r²SCAN+rVV10 run on OSG (SiCOH) with one methyl group per three Si atoms (modeled as Si30C10O55H30), one NO molecule (remark: not checked against measurements; the glass is a bond-switching model; the search can miss sites where the gas takes an electron or reacts; in some cells a lower site may be missing) finished: solution energy at the lowest site (from the free gas, negative if bound, median over 5 cells) = -0.29 eV, solution energy at the lowest site with zero-point energy (from the free gas, negative if bound, median over 5 cells) = -0.27 eV
RPBE-D3(0) on r²SCAN+rVV10 geometries run on one H2 molecule on free-standing monolayer h-BN with a four-atom hole (one N and its three neighbours) whose 6 rim atoms are replaced by O (remark: r2SCAN+rVV10 missed its lab check on the few such cases measured) finished: adsorption energy (in its physisorption well, negative if bound) = -0.085 eV
r²SCAN+rVV10 run on wurtzite AlN with Mg on 12.5% of the cation sites and Zr on 12.5% of the cation sites, with the dopants filling whole columns along c, stress-free, Al36Mg6Zr6N48 cell, single domain (remark: this method missed its lab check) finished: piezoelectric constant d33 = 9.9 pm/V, piezoelectric constant d31 = -3.9 pm/V, piezoelectric constant d15 = -2.8 pm/V, piezoelectric constant d33,f of a clamped film (along c) = 6.83 pm/V
DFT-PBEsol run on one Rh adatom on Rh(111) with substitutional Mo at x = 0.25 in the first atomic layer (remark: the added element's arrangement is assumed) finished: distance to the nearest Rh atom (at the easiest hop's saddle) = 2.41 Å, height above the clean surface's outermost atom (at the easiest hop's saddle) = 1.92 Å, Bader charge (at the easiest hop's saddle) = -0.06 e, magnitude of its Hirshfeld spin moment (at the easiest hop's saddle) = 0.00 μB
rev-vdW-DF2 run on CNH2* dissociation to CNH* + H* on the IrAl(110) surface exposing both Al and Ir (remark: this method missed its lab check) finished: activation barrier from the adsorbed reactant = 1.29 eV
ωB97M-V/SMD//B3LYP-D4 run on aqueous cleavage of the Ge-Ge bond of Ge(GeH3)(OH)2-GeH3 (a cluster model of germanium) by two HF, 3 further explicit waters, etchant at 1 mol/L, its parts already together, an alternative to the lowest path found, direct path with no adduct (remark: this method missed its lab check; ωB97M-V's barriers for Ge and SiGe are far above those from measured etch rates) finished: Gibbs energy barrier at 25 °C (largest rise from the reactants or any minimum reached first) = 147.0 kJ/mol
TASK on r²SCAN geometries run on β-Ga2O3 (C2/m) with Cl on 1.11% of the O sites (6.3×10²⁰ cm⁻³), periodic array of neutral dopants, site beside 3 Ga (1 of them tetrahedral), at the undoped r2SCAN lattice, no spin-orbit coupling (remark: not checked against measurements) finished: band velocity relative to the undoped band's (corrected for the array's band folding, at the Fermi surface) = 1, spectral weight kept by the unfolded band (at the Fermi surface) = 98 %, share of the band on Cl (at the Fermi surface) = 0.6 %, share of the band on the replaced atom before doping (at the Fermi surface) = 0.5 %
DFT (LDA) run on Al-substituted m-phase Hf0.5Zr0.5O2 (P21/c) with an Al cation fraction of 6.25% and a compensating O-vacancy fraction of 1.56%, clamped to the polar phase's (001) plane at -1% biaxial strain, in its own lowest orientation, one quasi-random Hf15Zr15Al2O63 cell (remark: not checked against measurements) finished: mean static permittivity (at fixed strain) = 18.1, static permittivity normal to the film (at fixed strain, with its long axis along the film's normal and its twofold axis in the film's plane) = 15.7, mean optical permittivity = 5.06, lowest principal static permittivity (at fixed strain) = 15.2, middle principal static permittivity (at fixed strain) = 19.4, highest principal static permittivity (at fixed strain) = 19.9
r²SCAN+rVV10 run on borophosphosilicate glass (BPSG) with 3 B and 2 P atoms per 14 Si atoms (Si28B6P4O75 cell), reaction P=O + H2O → P(OH)-OH of one molecule with one P=O bond, at one 1.46 Å bond picked for a low transition state, with the attacked P bonded to 4 O, and the double bond's O to 1 P (remark: the glass is a bond-switching model) finished: zero-point correction to the energy of the molecule beside the bond before it reacts (relative to the free gas and the empty glass) = 0.12 eV
PBEsol ΔSCF on r²SCAN+rVV10 geometries run on dehydrated a-SiO2 surface carrying free OH groups (1.4 per nm²) alongside strained, exposed Si atoms, surface O atom (bonded to Si, and to Al of the adsorbate; 1.0 Å below the adsorbate-free surface's top heavy atom) beside reacted AlMe3 (split into C2H6Al (on O) and CH3 (on Si)), coverage 0.69 per nm² (remark: its lab check passed, but had no case like this; one small patch, and a learned potential made the glass; the surface is metastable, as it has a lower form; other products may be lower) finished: core-level O 1s binding energy (from the vacuum level of the adsorbate-free surface, calibrated to one measured line) = 536.62 eV, core-level O 1s binding-energy shift (relative to the substrate's own line) = -1.56 eV
rev-vdW-DF2 run on CH2OH adsorbed on the Ru(0001) surface precovered with 3.9 × 10^14 O atoms/cm², 1.02 nm² cell finished: net Bader charge on the adsorbate = -0.13 e, work function change on adsorption = -0.54 eV, highest harmonic wavenumber of the adsorbate = 3552 cm-1
scalar-relativistic MP2 run on an isolated pair of neutral Pt and Pb atoms, lowest electronic state found, classical scattering by the repulsive part of the potential, by centre-of-mass energy (remark: not checked against measurements) finished: momentum-transfer cross section (at 100 eV) = 6.09 Å², momentum-transfer cross section (at 300 eV) = 4.10 Å²